Q: What does PBEsol give for the (11-20) surface of CsPbBiCl6 [P312] (3.7 Å film)?
A: The theoretical band gap is 3.1 eV.

Q: What does HSE06 give for the barium tin sulfide Ba5SnS6 [C2/m]?
A: The theoretical band gap is 2.6 eV.

Q: What does HSEsol give for a (110)-oriented surface of Nb5Mo4 intermetallic [I4/mmm] (20.4 Å film)?
A: The theoretical band gap is 0.0 eV.

Task: estimate the r2SCAN result for a (110)-oriented surface of ZrPd2Ag intermetallic [P4/mmm] (4.8 Å film).
Answer: theoretical band gap 0.0 eV

Q: What does r2SCAN give for a (111)-oriented surface of copper phosphide Cu2P [Fm-3m] (15.6 Å film)?
A: The theoretical band gap is 0.0 eV.

Q: What does HSE06 give for a (010)-oriented surface of Ru5Pt2 intermetallic [Immm] (3.8 Å film)?
A: The theoretical band gap is 0.0 eV.

Task: estimate the HSE12s result for UAsTe [P4/nmm].
Answer: theoretical band gap 0.0 eV
Experimentally, UAsTe (UGeTe type, I4/mmm) has a band gap of 0 eV (metallic, no gap).

Task: estimate the DSH result for Cu2ZnBr4 [P-42m].
Answer: theoretical band gap 4.1 eV

Q: What does HSE06 give for the ordered In0.2Al0.8P0.4As0.6(100) surface [Imm2] (4.0 Å film)?
A: The theoretical band gap is 2.3 eV.

Q: What does r2SCAN+rVV10 give for Ti4Nb4Zn [I4/mmm]?
A: The theoretical band gap is 0.0 eV.

Task: estimate the HSE06 result for a (110)-oriented surface of ScMnRh2 intermetallic [Fm-3m] (6.5 Å film).
Answer: theoretical band gap 0.0 eV

Task: estimate the HSE06 result for a (100)-oriented surface of W6Mo intermetallic [Fmmm] (7.9 Å film).
Answer: theoretical band gap 0.0 eV

Task: estimate the r2SCAN+SOC result for a (110)-oriented surface of Rh3Pd intermetallic [P4/mmm] (3.8 Å film).
Answer: theoretical band gap 0.0 eV

Q: What does v2-sregTM give for the (110) surface of TaW4Ir5 [P4/mmm] (3.9 Å film)?
A: The theoretical band gap is 0.0 eV.

Q: What does PBEsol give for MAB phase Mo2AlB2?
A: The theoretical band gap is 0.0 eV.

Q: What does r2SCAN give for CsHg2GaSe4 [I222]?
A: The theoretical band gap is 1.7 eV.